First-principles data

a-Ga-Zn-O (cation ratio Ga:Zn = 1:5), Zn atom (bonded to 4 O at 1.92 to 1.98 Å), quenched, defect-free, sample ID 4 | DFT (r2SCAN) (remark: such values missed their lab check; a learned potential made the glass) | ⁶⁷Zn quadrupolar coupling constant C_Q -8.5 MHz | EFG tensor asymmetry 0.71
a-Ga-Zn-O (cation ratio Ga:Zn = 1:2), Zn atom (with a share of the trapped electrons; neighbours O at 1.90, 2.10 and 2.15 Å; nearest metal Zn at 2.37 Å; 1.97 Å from the defect) at an O vacancy holding one H (charge -1; as H on metal; the missing O was bonded to 4 Zn; nearest metals Zn at 1.8 Å, Zn at 1.8 Å, Zn at 2.0 Å, Zn at 2.2 Å and Ga at 3.1 Å) | LAK on r²SCAN geometries (remark: such values missed their lab check; a learned potential made the glass; it may ionize in a larger cell; metals trap two of the electrons, and in HSE06 such forms are almost never as stable as charge +1) | ⁶⁷Zn quadrupolar coupling constant C_Q -31.6 MHz | EFG tensor asymmetry 0.33
a-Ga-Zn-O (cation ratio Ga:Zn = 1:1), Zn atom (bonded to 4 O at 1.92 to 2.08 Å), quenched, defect-free, sample ID 6 | DFT (r2SCAN) (remark: such values missed their lab check; a learned potential made the glass) | ⁶⁷Zn quadrupolar coupling constant C_Q -15.4 MHz | EFG tensor asymmetry 0.88
amorphous In-Ga-Zn oxide (In:Ga:Zn = 2:1:3), Zn atom (bonded to 4 O at 1.95 to 2.05 Å), defect-free, quenched sample 5 | HSE06 on r²SCAN geometries (remark: such values missed their lab check; a learned potential made the glass) | ⁶⁷Zn quadrupolar coupling constant C_Q 22.1 MHz
amorphous In-Ga-Zn oxide (In:Ga:Zn = 5:1:6), Zn atom (bonded to 3 O; to 4 O without the defect; 1.67 Å from the defect) at an O vacancy with one H 2.7 Å away (charge -1; as H on metal; the missing O was bonded to 1 In, 1 Ga and 1 Zn; the metals nearest to the vacant site are Ga at 1.6 Å, Zn at 1.7 Å, In at 2.3 Å, Zn at 3.2 Å and Zn at 3.7 Å) | HSE06 on r²SCAN geometries (remark: such values missed their lab check; a learned potential made the glass; it may ionize in a larger cell; metals trap two of the electrons, and in HSE06 such forms are almost never as stable as charge +1) | ⁶⁷Zn quadrupolar coupling constant C_Q 10.8 MHz